{"formula": "Tb3GeCoSe7", "sg": "P63", "xc": "DFT-PBE", "mean atomic volume [Å^3/atom]": 24}